{"compound": "amorphous InGaZnO4 of low density (4.75 g/cm³)", "system": "O atom (bonded to 2 In and 1 Ga at 1.83 to 2.25 Å), defect-free, quenched sample 5", "method": "r2SCAN", "remark": "such values missed their lab check; a learned potential made the glass", "quadrupole coupling C_Q of ¹⁷O [MHz]": -3.63, "field-gradient asymmetry η": 0.85}